Simulation summary

formula & case & method & remark & result \\
\hline
bare NiAl(110) & Ta atom (in a molecule with no bond to the surface; bonded to 5 N) of intact adsorbed Ta(NMe2)5, coverage 1.08 per nm² & r2SCAN+rVV10 & - & shortest bond length Ta-N 1.97 Å; longest bond length Ta-N 2.05 Å; height above the adsorbate-free surface's top heavy atom 4.9 Å \\
bare cubic TaN(100), distorted & surface Ta atom (bonded to 5 N, and to O and C of the adsorbate; 0.6 Å below the adsorbate-free surface's top heavy atom; one of 2 alike) beside intact adsorbed W(CO)6, coverage 0.65 per nm² & r2SCAN+rVV10 & the thin slab distorts; the surface is metastable, as it has a lower form; a lower magnetic state wasn't used & shortest bond length Ta-N 2.20 Å; longest bond length Ta-N 2.27 Å; bond length Ta-O (to the adsorbate) 2.11 Å; bond length Ta-C (to the adsorbate) 2.47 Å \\